{"formula": "alpha-quartz SiO₂", "sg": "P3₂21", "case": "S-Sn pair (S_{O}–Sn_{Si}), charge 0, atom: S with 1 Si at 2.08 Å and 1 Sn at 2.31 Å, part of the defect", "xc": "HSE06 ΔSCF on r2SCAN geometries", "remark": "such values missed their lab check, which had only other elements", "ΔE_B(S 2p) relative to S_O (q = 0) [eV]": 0.28}
{"formula": "2H-MoS₂", "sg": "P6₃/mmc", "case": "C-C pair (C_{S}–C_{S}), 2H polytype, at the measured lattice, charge -2, atom: S with 3 Mo at 2.39 to 2.42 Å, 3.2 Å from the defect", "xc": "r2SCAN ΔSCF", "remark": "such values missed their lab check, which had only other elements", "S 2p XPS chemical shift relative to the defect-free host [eV]": -0.94, "S 2p initial-state CLS vs. defect-free bulk [eV]": -0.93, "final-state contribution to the S 2p core-level shift relative to the perfect crystal [eV]": -0.01}
{"formula": "2H-WS₂", "case": "C replacing S, 2H polytype, at the measured lattice, charge -2, atom: S with 3 W at 2.42 to 2.43 Å and 1 C at 2.80 Å, 2.8 Å from the defect", "xc": "r2SCAN ΔSCF", "remark": "such values missed their lab check, which had only other elements", "S 2p XPS chemical shift relative to the defect-free host [eV]": -1.25, "S 2p initial-state CLS vs. defect-free bulk [eV]": -1.17, "final-state contribution to the S 2p core-level shift relative to the perfect crystal [eV]": -0.08}
{"formula": "diamond cubic Si", "case": "S-F pair (S_{Si}–Fᵢ), charge +1, atom: S with 3 Si at 2.29 to 2.30 Å and 1 F at 2.46 Å, part of the defect", "xc": "HSE06 ΔSCF on r2SCAN geometries", "remark": "such values missed their lab check, which had only other elements; one k-point can split like atoms by about 0.3 eV; less sure, as charge may have moved towards the hole", "ΔE_B(S 2p) relative to S_Si (q = 0) [eV]": 0.19}